{"formula": "Hg3Zn5S7Se", "sg": "P3m1", "case": "neutral Zn vacancy (site 5 of 5), 48-atom cell, from the pure elements", "xc": "DFT (PBEsol)", "defect formation enthalpy ΔH_f [eV]": 3.58}
{"formula": "Ru3Pt2", "sg": "I4/mmm", "case": "neutral Ru-on-Pt antisite, 25-atom cell, Pt-rich", "xc": "GAM", "defect formation enthalpy ΔH_f [eV]": -0.17}